| formula | symmetry | theory | remark | result |
|---|---|---|---|---|
| Ti2VO4 | P1 | r2SCAN+U | - | largest atomic moment 2.09 μB; magnetisation 0.26 T; lead of parallel spins over the best other order -83 meV per magnetic atom |
| calcium titanium oxide Ca4TiO5 | #148 | r2SCAN+U | - | largest atomic moment 0.93 μB; magnetisation 0.00 T; lead of parallel spins over the best other order -106 meV per magnetic atom |
| iron hydride Fe6H | #123 | r²SCAN | - | largest atomic moment 2.78 μB; magnetisation 2.50 T; size of the spin polarisation at Fermi level 53 %; lead of parallel spins over the best other order 181 meV per magnetic atom |
| bismuth magnesium fluoride BiMgF6 | #225 | r²SCAN | - | largest atomic moment 0.14 μB; magnetisation 0.00 T; lead of parallel spins over the best other order -3.9 meV per magnetic atom |
| Zn3VO5 | P-1 | r2SCAN+U+rVV10 | - | largest atomic moment 0.72 μB; magnetisation 0.00 T; lead of parallel spins over the best other order -1 meV per magnetic atom |
| strontium manganese oxide SrMnO2 | #36 | r²SCAN | - | largest atomic moment 3.74 μB; magnetisation 0.00 T; lead of parallel spins over the best other order -122 meV per magnetic atom |
| manganese nickel germanide Mn2NiGe | #139 | r²SCAN | the magnetic order is undecided | largest atomic moment 3.61 μB; magnetisation 1.69 T; size of the spin polarisation at Fermi level 11 % |
| europium dysprosium silicide Eu3Dy2Si3 | #62 | r²SCAN | 4f moments left out; the magnetic order is undecided | largest atomic moment 6.77 μB; magnetisation 1.15 T; size of the spin polarisation at Fermi level 84 %; lead of parallel spins over the best other order 2 meV per magnetic atom |
| yttrium indium nitride Y4InN5 | #156 | r²SCAN | - | largest atomic moment 0.24 μB; magnetisation 0.01 T; size of the spin polarisation at Fermi level 61 %; lead of parallel spins over the best other order 5 meV per magnetic atom |
| magnesium chromium titanium nitride Mg2CrTiN4 | #12 | r²SCAN | the magnetic order is undecided | largest atomic moment 1.88 μB; magnetisation 0.31 T; size of the spin polarisation at Fermi level 100 % |
| FeTiAsSe2 | P21/m | r2SCAN+rVV10 | the magnetic order is undecided | largest atomic moment 2.86 μB; magnetisation 0.28 T; size of the spin polarisation at Fermi level 42 % |
| BiNiO2F | #8 | r2SCAN+rVV10 | - | largest atomic moment 1.60 μB; magnetisation 0.00 T; lead of parallel spins over the best other order -95 meV per magnetic atom |